Calculated properties

| Compound | Case | Functional | Remark | Result |
|---|---|---|---|---|
| Ga$_2$O$_3$ (amorphous) | O atom (bonded to 3 Ga; 3.14 Å from the defect) at an O vacancy holding one H (charge -1; as H on metal; the missing O was bonded to 3 Ga; nearest metals Ga at 1.7 Å, Ga at 1.9 Å, Ga at 2.3 Å, Ga at 3.4 Å and Ga at 3.6 Å) | r²SCAN | such values missed their lab check; a learned potential made the glass; metals trap two of the electrons, and in HSE06 such forms are almost never as stable as charge +1 | quadrupole coupling C_Q of ¹⁷O 5.76 MHz; field-gradient asymmetry η 0.50 |
| (100)-oriented β-ZrF$_4$ surface | ligand transfer F* + Si(CH3)3(NMe2) → NMe2* + SiF(CH3)3, which hands NMe2 to a top Zr atom (originally bonded to 6 F), 1.54 nm² cell | r²SCAN+rVV10 | - | zero-point correction to the activation barrier (from the adsorbed state) -0.03 eV; zero-point correction to the transition-state energy (relative to the separated reactants) -0.02 eV; zero-point correction to the adsorption energy before reaction 0.01 eV; zero-point correction to the reaction energy (from the separated reactants to the separated products) 0.01 eV |
| the gas-phase dissociative electron attachment e⁻ + P(O)H → PO⁻ + H | - | r²SCAN-D4//ωB97X-D3(BJ) | not checked against measurements | thermochemical threshold energy at 0 K 1.38 eV |
| amorphous HfSiO4 | one H2O molecule, at one cell's lowest site, centred 2.44 Å from the nearest atom of the undisturbed glass, closest contact H to O 1.57 Å | PBE0-D3(BJ) on r²SCAN+rVV10 geometries | not checked against measurements; a learned potential made the glass; bonds of the glass change; for the intact gas, which may also react with the glass | solution energy (from the free gas, negative if bound) -1.26 eV |
| amorphous In-Ga-Zn oxide (In:Ga:Zn = 5:1:6) | O atom (bonded to 2 In and 2 Zn; 3.16 Å from the defect) at an O vacancy (charge 0; the missing O was bonded to 3 In and 1 Zn; nearest metals In at 1.5 Å, Zn at 1.8 Å, In at 2.3 Å, In at 2.9 Å and Zn at 3.3 Å) | HSE06 on r²SCAN geometries | such values missed their lab check; a learned potential made the glass | quadrupole coupling C_Q of ¹⁷O -3.03 MHz |
| gaseous AlH(NH2)2 | name: diamidohydridoaluminium | binary-encounter-Bethe (BEB) theory on Hartree-Fock orbitals with an ωB97M-V threshold | not checked against measurements | total electron-impact ionization cross section at 70 eV 8.45 Å²; total electron-impact ionization cross section at 100 eV 8.15 Å²; total electron-impact ionization cross section at 200 eV 6.39 Å²; total electron-impact ionization cross section at 500 eV 3.71 Å²; total electron-impact ionization cross section at 1000 eV 2.24 Å² |
| TS for B penetration into the Ni/Si-terminated NiSi(111) surface | axes b < a < c, 1.3 B atoms/nm², between its most stable site up to 2.15 Å deep and that 2.15 to 4.3 Å deep | rev-vdW-DF2 | rough, as the saddle is mainly a motion of other atoms; the saddle leads to a state with a displaced host atom | vibrational frequency of B in the fixed host (lower of two modes across the path) 385 cm⁻¹; vibrational frequency of B in the fixed host (higher of two modes across the path) 559 cm⁻¹ |
| MoSi$_2$ (C11b), (112)[1$\bar{1}$0] symmetric tilt GB, Ta on Mo site | one solute atom per 0.82 nm² | RPBE | not checked against measurements | segregation energy from a substitutional site in bulk MoSi2 (negative if bound) (most stable site) -0.68 eV |
| Al(CH3)3 adsorbed on Al-terminated RuAl(100) precovered with 22.3 Ru per nm² | 1.07 nm² cell | r²SCAN+rVV10//rev-vdW-DF2 | the same calculation in rev-vdW-DF2 missed its lab check on clean surfaces; the program warned about an electronic state; an adsorbed state may be short-lived; it may split as it lands; the layer is metastable | adsorption energy (negative if bound) -3.90 eV; change in adsorption energy from the clean surface (positive if weaker) -2.19 eV |
| the reaction SiH3OC(CF3)(CHC(CF3)(O))* → hfac* + SiH3* on Ir(211) | hfac: hexafluoroacetylacetonate | harmonic transition-state theory on r²SCAN+rVV10//rev-vdW-DF2 | the same calculation in rev-vdW-DF2 missed its lab check on barriers; it probably has a faster way to split; only an estimate, as no saddle converged; a reactant or product has no intact minimum; further bonds break past the saddle | log10 of the forward rate constant in s⁻¹ (200 °C) 10.4; log10 of the forward rate constant in s⁻¹ (300 °C) 10.8; log10 of the forward rate constant in s⁻¹ (400 °C) 11.1; log10 of the reaction probability per collision from the gas (300 °C) 0.0 |
| 4H-SiC(0001):F (1 F per top Si) | etch step (*C)3SiF + H(g) → (*C)2SiHF + *C• (H• breaking the Si-C back bond, from the Si side), 0.98 nm² cell | rev-vdW-DF2//r²SCAN+rVV10 | r2SCAN+rVV10 missed its lab check on barriers; a higher saddle may lie on the way; a lower path may exist; on the hexagonally stacked one of this polytype's two terraces; semilocal DFT tends to lower or remove radicals' barriers | activation barrier (from the adsorbed state) 0.84 eV; transition-state energy (relative to the separated reactants) 0.80 eV; reverse barrier 0.03 eV; overall barrier (largest rise from any state to a later one) 0.84 eV |
| W single atom on pristine 1H-phase WSe$_2$ monolayer, free-standing | where it lands | r²SCAN+rVV10 | this method missed its lab check | distance from the sheet's mid-plane 3.28 Å |
| gaseous SiI2(CH3)2 | 10 Pa in 100 Pa of N2 | unimolecular rate theory on PBE0-D3(BJ) | the same calculation in ωB97M-V missed its lab check on main-group rates; faster routes may be missing | log10 of an upper bound on the total one-step unimolecular decomposition rate in s⁻¹ (100 °C) -26.2; log10 of an upper bound on the total one-step unimolecular decomposition rate in s⁻¹ (200 °C) -17.1; log10 of an upper bound on the total one-step unimolecular decomposition rate in s⁻¹ (300 °C) -11.1; log10 of an upper bound on the total one-step unimolecular decomposition rate in s⁻¹ (400 °C) -6.9; temperature at which an upper bound on the total one-step unimolecular decomposition rate reaches 0.01 s⁻¹ 570 °C |
| gaseous Ru(OH)2 | name: dihydroxoruthenium | CCSD(T)//ωB97X-D3(BJ) | not checked against measurements | vertical ionization energy 9.18 eV; vertical electron affinity 1.47 eV; adiabatic electron affinity 1.64 eV; anion vertical detachment energy 1.73 eV |
| cobalt disilicide | type A step (close-packed edge, {100}-type riser) between (111) terraces, fluorite structure, unreconstructed, terrace ending in a whole Si-Co-Si layer, one layer high, from the vicinal (223) surface with terraces 15.2 Å wide, lowest-energy edge termination in PBEsol at midway chemical potentials, whose least coordinated atom is Si with 5 neighbours, with 1 more Si atom per period than the crystal and its terraces would have, for the Si atom with 5 neighbours within 2.76 Å | GGA-PBEsol | - | outward displacement from the bulk site (normal to the vicinal surface) -0.20 Å; mean change in its bond lengths from the bulk -3.5 % |
| the reaction CH2OH* → HCHO* + H* on Mo(111) | - | harmonic transition-state theory on rev-vdW-DF2 | this method missed its lab check on barriers | log10 of the forward rate constant in s⁻¹ (200 °C) 10.2; log10 of the forward rate constant in s⁻¹ (300 °C) 10.7; log10 of the forward rate constant in s⁻¹ (400 °C) 11.1; log10 of the backward rate constant in s⁻¹ (300 °C, per site at unit coverages) 1.5 |
| the gas-phase reaction AlCpI2 → AlCp + I2 | - | rev-vdW-DF2//PBE0-D3(BJ) | the same calculation in ωB97M-V missed its lab check on main-group barriers; the saddle lies below the separated products; a bond opens before this saddle, over an unknown barrier | activation enthalpy at 298 K (one step) 229.5 kJ/mol |
| gas-phase dissociation Ti(C5Me5)⁺ → Ti⁺ + C5Me5 | - | ωB97M-V//ωB97X-D3(BJ) | not checked against measurements | dissociation energy at 0 K 4.67 eV |
| amorphous InGaZnO4 (cooled at 270 K/ps) | O atom (bonded to 1 In and 2 Ga; 1.79 Å from the defect) at interstitial H (charge +1; as a hydroxyl; nearest metals Ga at 2.4 Å, Ga at 2.6 Å, In at 2.7 Å, In at 2.8 Å and Ga at 2.9 Å) | r²SCAN | not checked against measurements; a learned potential made the glass; without the cell's charged background, about 0.2 eV higher per unit of positive charge; with the core hole its sign may differ | initial-state O 1s binding-energy shift (relative to its element's mean in the defect-free film) 1.17 eV; initial-state O 1s binding-energy shift (relative to the same atom without the defect) 0.35 eV |
| *CH$_3$C(CH$_3$)NC(CH$_3$)NC(CH$_2$)CH$_2$ + *O → *CH$_3$C(CH$_2$)NC(CH$_3$)NC(CH$_2$)CH$_2$ + *OH on Cu(111) | - | rev-vdW-DF2 | not checked against measurements | reaction energy (each species adsorbed separately) -0.50 eV |
| AlCl3 adsorbed on Cl-terminated Si(111), with one Cl on each top Si atom | adsorbed as the whole molecule, 0.87 per square nanometre | r²SCAN+rVV10 | - | deformation energy of the surface 0.00 eV; deformation energy of the adsorbate 0.01 eV; interaction energy of the deformed adsorbate and surface -0.37 eV; nonlocal dispersion term of the adsorption energy -0.24 eV; zero-point energy change on adsorption 0.01 eV; highest harmonic wavenumber of the adsorbate 614 cm-1 |
| N on O's site in amorphous Ga-Zn oxide (Ga:Zn = 1:2) | at an O site originally bonded to Ga at 1.87 Å, Zn at 1.99 Å, Zn at 2.20 Å, Zn at 2.21 Å | HSE | a learned potential made the glass; not checked against measurements, and a related check on crystals missed; one site in one model | transition level above valence band (+1/-1) 1.11 eV |
| aqueous reaction H2O + H16OSi10 (SMILES O[SiH]1[SiH]2[SiH2][SiH]3[SiH2][SiH]([SiH2]2)[SiH2][SiH]1[SiH2]3) → H18O2Si10 (SMILES O[SiH](O)[SiH]1[SiH2][SiH]2[SiH2][SiH2][SiH2][SiH]([SiH2]2)[SiH2]1) | undissociated molecules at 1 mol/L in pure water, no explicit solvent | LC-ωPBE-D3(BJ)/SMD//B3LYP-D4 | checked against only a few measurements | Gibbs energy of reaction at 25 °C -46.1 kJ/mol |
| the reaction SiFI* → SiI* + F* on Si/Ti-terminated C54-TiSi2(131) (axes a < b < c) | - | harmonic transition-state theory on RPBE//rev-vdW-DF2 | the surface itself rearranges | log10 of the backward rate constant in s⁻¹ (300 °C, per site at unit coverages) 12.1 |